Simulation summary

RPBE//rev-vdW-DF2 run on reaction 6 AlH3(N(CH3)3)(g) + WCl6(g) → W(s) + 6 AlCl(g) + 6 N(CH3)3(g) + 9 H2(g) (remark: this method missed its lab check, putting depositions too far uphill) finished: electronic reaction energy = 1.54 eV, reaction free energy with each gas at 1 bar (200 °C) = -8.08 eV, reaction free energy with each gas at 1 bar (300 °C) = -9.95 eV, reaction free energy with each gas at 1 bar (400 °C) = -11.81 eV